DFT results

monoclinic InRb3OS2 (space group C2/m) by r2SCAN+rVV10 -> ⟨q_Bader⟩(Rb) 0.81 e, ⟨q_Bader⟩(In) 1.44 e, ⟨q_Bader⟩(O) -1.33 e, ⟨q_Bader⟩(S) -1.26 e
monoclinic UBa2Li2N4 (space group C2/m) by r2SCAN + spin-orbit coupling -> valence-band spin splitting Δv 0.00 meV, VB spin-splitting coefficient α 0.00 eV Å, conduction-electron spin splitting 0.00 meV, spin-splitting coefficient α for conduction electrons 0.00 eV Å
monoclinic CaSr5Se6 (space group C2/m) by r2SCAN+rVV10 -> formation enthalpy -2.37 eV atom⁻¹
trigonal BaSbAsO6 (space group P312) by r2SCAN meta-GGA -> ΔE(VB1–VB2) 0.02 eV
monoclinic TaCrSe4 (space group P2/m) by r2SCAN+rVV10 -> ħω_p 1.66 eV, RMS Fermi velocity 4.23 ×10⁵ m/s, figure of merit ρ0λ 79.7 ×10⁻¹⁶ Ω m², minimum plasma frequency 0.41 eV, maximum plasma frequency 2.51 eV, ρ × λ (best axis) 37.5 ×10⁻¹⁶ Ω m²
cubic Cu7Pd (space group Fm-3m) by r2SCAN meta-GGA -> shear modulus of elasticity 61.1 GPa, Young's modulus of elasticity 163 GPa, Poisson's ratio ν 0.34, theoretical density 9.57 g/cc, incompressibility K 166 GPa, universal anisotropy index A^U 1.4
triclinic Ru2MgNa3O6 (space group P-1) by r2SCAN meta-GGA -> largest local spin moment inside an integration sphere 0.29 μB
KGaSiO4 (space group P31c) by r2SCAN shifted to the HSE06 gap -> index of refraction at 589 nm for light polarized perpendicular to the c-axis 1.58, refractive index along the c axis at 589 nm 1.57; vs observed: KGaSiO4 (phase not stated): refractive index = 1.579 (at 589 nm, greatest principal value), refractive index = 1.569 (at 589 nm, middle principal value)